compound & symmetry & system & method & remark & result \\
\hline
Co3 Fe1(111) surface & #221 & 6.0 Å film & PBEsol & - & mean distance to the nearest neighbour 2.436 Å; distance between the film's outermost nuclei 3.964 Å; shortest distance between two atoms 2.434 Å \\
ScAlO3 & R3c & (11-20) surface, 5.1 Å film & PBE & - & mean distance to the nearest neighbour 1.877 Å; distance between the film's outermost nuclei 4.263 Å; shortest distance between two atoms 1.788 Å \\
N1 O1 Ti2(11-20) surface & #166 & 4.5 Å film & PBEsol & - & mean distance to the nearest neighbour 2.012 Å; distance between the film's outermost nuclei 2.989 Å; shortest distance between two atoms 1.992 Å \\
Al5 Mg1 & - & (010) film, about 7 Å thick ({110} on the underlying cubic axes), with Zn for the outermost Al & PBEsol & - & mean distance to the nearest neighbour 2.715 Å; height between the outermost atoms 6.097 Å; distance from a replaced site to the nearest atom of the rest of the film 2.664 Å \\
CrNi3 & I4/mmm & (100) surface, 3.5 Å film & PBEsol & not the ground state & mean distance to the nearest neighbour 2.374 Å; distance between the film's outermost nuclei 1.708 Å; shortest distance between two atoms 2.366 Å \\
Mo1 W2(010) surface & #65 & 9.5 Å film & PBE & - & mean distance to the nearest neighbour 2.670 Å; distance between the film's outermost nuclei 7.677 Å; shortest distance between two atoms 2.641 Å \\
Ba1 F4 Zn1(110) surface & #36 & 8.0 Å film & PBEsol & - & mean distance to the nearest neighbour 2.075 Å; distance between the film's outermost nuclei 7.167 Å; shortest distance between two atoms 1.950 Å \\
Hg1 Pb1 Te2 & #156 & sheet, 1 layer & r²SCAN+D3(BJ) & - & mean distance to the nearest neighbour 2.889 Å; height between the outermost atoms 5.368 Å; lattice constant a 4.551 Å \\
Ba1 P1 Se3(010) surface & #14 & 4.1 Å film & PBE & - & mean distance to the nearest neighbour 2.442 Å; distance between the film's outermost nuclei 3.452 Å; shortest distance between two atoms 2.207 Å \\
As1 B1 Ga1 Sb1(11-20) surface & #160 & 7.6 Å film & LDA & - & mean distance to the nearest neighbour 2.170 Å; distance between the film's outermost nuclei 6.542 Å; shortest distance between two atoms 1.993 Å \\
O4 Si1 Sn1(110) surface & #20 & 5.1 Å film & PBEsol & - & mean distance to the nearest neighbour 1.705 Å; distance between the film's outermost nuclei 2.928 Å \\
Al2 O7 Si2(001) surface & #15 & 8.8 Å film & PBEsol & - & mean distance to the nearest neighbour 1.643 Å; distance between the film's outermost nuclei 7.204 Å; shortest distance between two atoms 1.595 Å \\
Co2 Nb1 Sb2 Sc1(11-20) surface & #160 & 6.3 Å film & LDA & - & mean distance to the nearest neighbour 2.454 Å; distance between the film's outermost nuclei 4.519 Å; shortest distance between two atoms 2.332 Å \\
YNbO4 & P2/c & (001) surface, 7.9 Å film & PBEsol & - & mean distance to the nearest neighbour 1.933 Å; distance between the film's outermost nuclei 7.205 Å; shortest distance between two atoms 1.832 Å \\
Al1 Cu1(11-20) surface & #166 & 9.7 Å film & PBE & - & mean distance to the nearest neighbour 2.565 Å; distance between the film's outermost nuclei 8.371 Å; shortest distance between two atoms 2.477 Å \\
rutile IrO2(001) surface & - & 8.0 Å film & PBE & - & mean distance to the nearest neighbour 1.942 Å; distance between the film's outermost nuclei 6.398 Å; shortest distance between two atoms 1.905 Å \\
Al1 N1(110) surface & #216 & 15.5 Å film & r2SCAN & - & mean distance to the nearest neighbour 1.861 Å; distance between the film's outermost nuclei 13.86 Å; shortest distance between two atoms 1.779 Å \\
ZrSiO4 & I41/amd & (110) surface, 4.7 Å film & PBE & - & mean distance to the nearest neighbour 1.739 Å; distance between the film's outermost nuclei 4.269 Å; shortest distance between two atoms 1.651 Å \\
Al2 Ru1(110) surface & #225 & 4.1 Å film & LDA & - & mean distance to the nearest neighbour 2.371 Å; distance between the film's outermost nuclei 1.877 Å; shortest distance between two atoms 2.371 Å \\
Nb1 P3 Ta2 & - & (10-10) film, about 10 Å thick ({11-20} on the underlying hexagonal axes), with Zr for the outermost Ta & PBEsol & - & mean distance to the nearest neighbour 2.527 Å; height between the outermost atoms 8.430 Å; distance from a replaced site to the nearest atom of the rest of the film 2.552 Å \\
rock salt SnSe(110) surface & #225 & 6.3 Å film & PBEsol & - & mean distance to the nearest neighbour 2.893 Å; distance between the film's outermost nuclei 3.983 Å; shortest distance between two atoms 2.889 Å \\
C54 TiGe2 & Fddd & (010) surface, 10.7 Å film & r2SCAN & - & mean distance to the nearest neighbour 2.606 Å; distance between the film's outermost nuclei 9.854 Å; shortest distance between two atoms 2.557 Å \\
HfTiSi4 & F222 & (110) surface, 4.2 Å film & PBEsol & - & mean distance to the nearest neighbour 2.460 Å; distance between the film's outermost nuclei 3.041 Å; shortest distance between two atoms 2.393 Å \\
Ca1 Mg1 O4(001) surface & #14 & 7.7 Å film & PBEsol & - & mean distance to the nearest neighbour 1.724 Å; distance between the film's outermost nuclei 6.216 Å; shortest distance between two atoms 1.488 Å \\